At the DFT (r2SCAN) level, an O atom (bonded to 3 In; 3.80 Å from the defect) at an O vacancy holding one H (charge +1; as H on metal; the missing O was bonded to 2 In and 1 Zn; nearest metals In at 2.0 Å, In at 2.1 Å, Zn at 2.2 Å, Zn at 3.1 Å and Ga at 3.2 Å) in amorphous InGaZnO4 of low density (5.24 g/cm³) (remark: not checked against measurements; a learned potential made the glass; without the cell's charged background, about 0.2 eV higher per unit of positive charge; with the core hole its sign may differ) shows an initial-state O 1s core-level shift (CLS) from the mean O binding energy in the defect-free film of -0.50 eV and an initial-state ΔBE(O 1s) vs. the same atom without the defect of -0.18 eV.
At the hybrid DFT (HSE06) level, a S-on-N substitution in β-silicon nitride (on the N site with 3 Si neighbours at a mean 1.73 Å, net spin 1 μB at charge 0 and 0 μB at charge -1) (remark: one charge is never the lowest (negative U); such barriers missed their lab check, and real ones can be far lower) shows a classical e⁻ capture barrier (CCD curve crossing, q_initial = 0) of 0.10 eV, an E_b (Marcus), electron capture, q = 0 of 0.12 eV and a Marcus barrier for hole capture in charge state -1 of 1.02 eV.
According to DFT (r2SCAN), a Zn atom (bonded to 4 O at 1.93 to 2.01 Å) (the higher in coupling of 2 such) in a-InGaZnO (In:Ga:Zn = 5:1:6) (defect-free, quenched sample 1) (remark: such values missed their lab check; a learned potential made the glass) has a ⁶⁷Zn quadrupolar coupling constant C_Q of 26.9 MHz and a quadrupolar asymmetry parameter η_Q of 0.61.
At the HSE06 on r2SCAN geometries level, an O atom (neighbours Zn at 2.02 Å (which has 4 O), Zn at 2.11 Å (3 O), In at 2.21 Å (5 O), In at 2.29 Å (5 O); 2.33 Å from the defect) at an O vacancy (charge +1; the missing O was bonded to 1 In and 3 Zn; nearest metals Zn at 1.7 Å, Zn at 2.3 Å, Zn at 2.4 Å, In at 2.6 Å and Zn at 3.3 Å) in a-InZnO (In:Zn = 1:5) (remark: not checked against measurements; a learned potential made the glass; this form is never the stable one in HSE06) shows an isotropic ¹⁷O hyperfine constant a_iso of -87.0 MHz, a ¹⁷O HFC tensor principal value of least magnitude of -70.0 MHz, a ¹⁷O hyperfine principal value (intermediate in magnitude) of -71.0 MHz and a ¹⁷O hyperfine tensor eigenvalue of greatest magnitude of -120 MHz.